DFT results

Task: estimate the ωB97M-V without VV10//ωB97X-D3(BJ) result for gaseous Al(tBu)3 (name: tris(tert-butyl)aluminium) (remark: not checked against measurements).
Answer: mean static electronic polarisability 26.3 Å3

Q: What does ωB97M-V without VV10//ωB97X-D3(BJ) give for gaseous ZnEt(vinyl) (name: ethyl(vinyl)zinc) (remark: not checked against measurements)?
A: The mean static electronic polarisability is 11.5 Å3.

Q: What does ωB97M-V without VV10//ωB97X-D3(BJ) give for gaseous Zr(OMe)3(SMe) (name: (methanethiolato)trimethoxozirconium) (remark: not checked against measurements)?
A: The mean static electronic polarisability is 19.5 Å3.

Task: estimate the ωB97M-V without VV10//ωB97X-D3(BJ) result for gaseous MoCp(CO) (name: carbonyl(cyclopentadienyl)molybdenum) (remark: not checked against measurements; a ground state's spin is unsure).
Answer: mean static electronic polarisability 16.5 Å3

Q: What does ωB97M-V without VV10//ωB97X-D3(BJ) give for gaseous PbMe2 (name: dimethyllead) (remark: not checked against measurements)?
A: The mean static electronic polarisability is 11.6 Å3.

Task: estimate the ωB97M-V without VV10//ωB97X-D3(BJ) result for gaseous InH2(OEt) (name: ethoxodihydridoindium) (remark: not checked against measurements).
Answer: mean static electronic polarisability 10.0 Å3

Q: What does ωB97M-V without VV10//ωB97X-D3(BJ) give for gaseous BMe (name: methylboron) (remark: not checked against measurements)?
A: The mean static electronic polarisability is 5.38 Å3.

Task: estimate the ωB97M-V without VV10//ωB97X-D3(BJ) result for gaseous MnO(OH)2 (name: dihydroxooxomanganese) (remark: not checked against measurements).
Answer: mean static electronic polarisability 6.54 Å3

Q: What does ωB97M-V without VV10//ωB97X-D3(BJ) give for gaseous SnH2(NMe2) (name: (dimethylamido)dihydridotin) (remark: not checked against measurements)?
A: The mean static electronic polarisability is 13.1 Å3.

Task: estimate the ωB97M-V without VV10//ωB97X-D3(BJ) result for gaseous MoCl3(NCMe) (name: (acetonitrile)trichloromolybdenum) (remark: not checked against measurements).
Answer: mean static electronic polarisability 17.9 Å3

Task: estimate the ωB97M-V without VV10//ωB97X-D3(BJ) result for gaseous MnH (name: manganese monohydride) (remark: not checked against measurements; a ground state's spin is unsure).
Answer: mean static electronic polarisability 8.61 Å3

Q: What does ωB97M-V without VV10//ωB97X-D3(BJ) give for gaseous RuCl3Br (name: bromotrichlororuthenium) (remark: not checked against measurements; a ground state's spin is unsure)?
A: The mean static electronic polarisability is 16.8 Å3.

Task: estimate the ωB97M-V without VV10//ωB97X-D3(BJ) result for gaseous BBr3(OMe2) (name: tribromo(dimethyl ether)boron) (remark: not checked against measurements).
Answer: mean static electronic polarisability 16.2 Å3

Q: What does ωB97M-V without VV10//ωB97X-D3(BJ) give for gaseous SO2Cl (name: chlorodioxosulfur) (remark: not checked against measurements)?
A: The mean static electronic polarisability is 6.59 Å3.

Task: estimate the ωB97M-V without VV10//ωB97X-D3(BJ) result for gaseous Se(iPr) (name: isopropylselenium) (remark: not checked against measurements).
Answer: mean static electronic polarisability 9.97 Å3

Task: estimate the ωB97M-V without VV10//ωB97X-D3(BJ) result for gaseous Si(NMe2)4 (name: tetrakis(dimethylamino)silane) (remark: not checked against measurements).
Answer: mean static electronic polarisability 23.6 Å3

Q: What does ωB97M-V without VV10//ωB97X-D3(BJ) give for gaseous GeMe (name: methylgermanium) (remark: not checked against measurements)?
A: The mean static electronic polarisability is 8.02 Å3.

Task: estimate the ωB97M-V without VV10//ωB97X-D3(BJ) result for gaseous InMe(NHMe) (name: methyl(methylamido)indium) (remark: not checked against measurements).
Answer: mean static electronic polarisability 12.4 Å3

Task: estimate the ωB97M-V without VV10//ωB97X-D3(BJ) result for gaseous GaClI2 (name: chlorodiiodogallium) (remark: not checked against measurements).
Answer: mean static electronic polarisability 16.8 Å3

Task: estimate the ωB97M-V without VV10//ωB97X-D3(BJ) result for gaseous InH2(AsH3) (name: (arsine)dihydridoindium) (remark: not checked against measurements).
Answer: mean static electronic polarisability 13.5 Å3

Q: What does ωB97M-V without VV10//ωB97X-D3(BJ) give for gaseous SnClBr (name: bromochlorotin) (remark: not checked against measurements)?
A: The mean static electronic polarisability is 11.7 Å3.

Task: estimate the ωB97M-V without VV10//ωB97X-D3(BJ) result for gaseous Si(iPr)F3 (name: trifluoro(isopropyl)silane) (remark: not checked against measurements).
Answer: mean static electronic polarisability 8.90 Å3

Task: estimate the ωB97M-V without VV10//ωB97X-D3(BJ) result for gaseous Si(nBu)F3 (name: butyltrifluorosilane) (remark: not checked against measurements).
Answer: mean static electronic polarisability 10.9 Å3

Q: What does ωB97M-V without VV10//ωB97X-D3(BJ) give for gaseous WH2F4 (name: tetrafluorodihydridotungsten) (remark: not checked against measurements)?
A: The mean static electronic polarisability is 6.78 Å3.

Task: estimate the ωB97M-V without VV10//ωB97X-D3(BJ) result for gaseous AgCl(CO) (name: carbonylchlorosilver) (remark: not checked against measurements).
Answer: mean static electronic polarisability 8.47 Å3

Task: estimate the ωB97M-V without VV10//ωB97X-D3(BJ) result for gaseous ZnCl(dmae) (name: chloro(2-dimethylaminoethoxo)zinc) (remark: not checked against measurements).
Answer: mean static electronic polarisability 14.4 Å3

Q: What does ωB97M-V without VV10//ωB97X-D3(BJ) give for gaseous MoEtCl4 (name: tetrachloro(ethyl)molybdenum) (remark: not checked against measurements)?
A: The mean static electronic polarisability is 19.6 Å3.

Q: What does ωB97M-V without VV10//ωB97X-D3(BJ) give for gaseous WH2F3 (name: trifluorodihydridotungsten) (remark: not checked against measurements)?
A: The mean static electronic polarisability is 6.43 Å3.

Task: estimate the ωB97M-V without VV10//ωB97X-D3(BJ) result for gaseous MoCl5 (name: molybdenum pentachloride) (remark: not checked against measurements).
Answer: mean static electronic polarisability 18.4 Å3

Task: estimate the ωB97M-V without VV10//ωB97X-D3(BJ) result for gaseous Si(NsBu2) (name: (di-sec-butylamido)silicon) (remark: not checked against measurements).
Answer: mean static electronic polarisability 21.1 Å3

Task: estimate the ωB97M-V without VV10//ωB97X-D3(BJ) result for gaseous P(CF3) (name: (trifluoromethyl)phosphorus) (remark: not checked against measurements).
Answer: mean static electronic polarisability 6.13 Å3

Task: estimate the ωB97M-V without VV10//ωB97X-D3(BJ) result for gaseous CuCl(C2H4) (name: chloro(ethylene)copper) (remark: not checked against measurements).
Answer: mean static electronic polarisability 9.44 Å3